First-principles data

wurtz-stannite Cu$_{2}$CdSiS$_{4}$ was studied in r2SCAN, where its ion-clamped dielectric constant (r²SCAN) equals 6.72.
GaAl4Sb5 (Imm2) was studied in r2SCAN, where its ion-clamped dielectric constant (r²SCAN) equals 10.92.
Within r2SCAN, orthorhombic SrNdCuS$_{3}$ (Pnma, no. 62) is found to have an ion-clamped dielectric constant (r²SCAN) of 6.12.
Within r2SCAN, tetragonal WO$_{3}$ (P4/nmm, no. 129) is found to have an ion-clamped dielectric constant (r²SCAN) of 5.82. In the lab, WO3 (P21/c) shows an electronic permittivity of 5 (300 K).
orthorhombic SrSn$_{2}$O$_{3}$ (Pnma, no. 62) was studied in r2SCAN, where its ion-clamped dielectric constant (r²SCAN) equals 6.01.
Within r2SCAN, orthorhombic LiGeAsTe (Pca2$_{1}$, no. 29) is found to have an ion-clamped dielectric constant (r²SCAN) of 8.91.
Within r2SCAN, orthorhombic BaSi$_{2}$O$_{5}$ (Cmce, no. 64) is found to have an ion-clamped dielectric constant (r²SCAN) of 3.33.
half-Heusler ZrPdSn was studied in r2SCAN, where its ion-clamped dielectric constant (r²SCAN) equals 18.20.
Within r2SCAN, Ag2MgSiS4 (I-42m) is found to have an ion-clamped dielectric constant (r²SCAN) of 5.28.
monoclinic Sr$_{3}$Pb$_{2}$MgO$_{8}$ (Pm, no. 6) was studied in r2SCAN, where its ion-clamped dielectric constant (r²SCAN) equals 4.16.
Within r2SCAN, monoclinic Zn$_{8}$In$_{7}$Al$_{8}$SbO$_{32}$ (C2/m, no. 12) is found to have an ion-clamped dielectric constant (r²SCAN) of 3.93.
Within r2SCAN, tetragonal YBi$_{2}$O$_{4}$Br (P4/mmm, no. 123) is found to have an ion-clamped dielectric constant (r²SCAN) of 5.35.
Within r2SCAN, monoclinic Cd$_{5}$ZnO$_{6}$ (C2/m, no. 12) is found to have an ion-clamped dielectric constant (r²SCAN) of 5.73.
Within r2SCAN, rhombohedral MgZnTi$_{2}$O$_{6}$ (R3, no. 146) is found to have an ion-clamped dielectric constant (r²SCAN) of 4.86.
monoclinic Na$_{2}$CuTaSe$_{4}$ (C2/c, no. 15) was studied in r2SCAN, where its ion-clamped dielectric constant (r²SCAN) equals 4.77.
Within r2SCAN, orthorhombic Cu$_{2}$ZnSiS$_{4}$ (Pmn2$_{1}$, no. 31) is found to have an ion-clamped dielectric constant (r²SCAN) of 6.69.
Within r2SCAN, rhombohedral RbSbF$_{6}$ (R$\bar{3}$, no. 148) is found to have an ion-clamped dielectric constant (r²SCAN) of 2.07.
tetragonal Mg$_{5}$SeS$_{4}$ (I4/mmm, no. 139) was studied in r2SCAN, where its ion-clamped dielectric constant (r²SCAN) equals 5.06.
tetragonal MgZn$_{3}$Te$_{4}$ (I$\bar{4}$2m, no. 121) was studied in r2SCAN, where its ion-clamped dielectric constant (r²SCAN) equals 7.00.
TlAgTi4(PO4)6 (R-3, no. 148) was studied in r2SCAN, where its ion-clamped dielectric constant (r²SCAN) equals 3.84.
orthorhombic YAlN$_{2}$ (Pna2$_{1}$, no. 33) was studied in r2SCAN, where its ion-clamped dielectric constant (r²SCAN) equals 5.37.
Within r2SCAN, tetragonal LiNdS$_{2}$ (I4$_{1}$/amd, no. 141) is found to have an ion-clamped dielectric constant (r²SCAN) of 5.66.
Within r2SCAN, hexagonal BaGeTeO$_{6}$ (P$\bar{6}$c2, no. 188) is found to have an ion-clamped dielectric constant (r²SCAN) of 3.26.
Within r2SCAN, Cd2UO5 (C2/c) is found to have an ion-clamped dielectric constant (r²SCAN) of 4.48.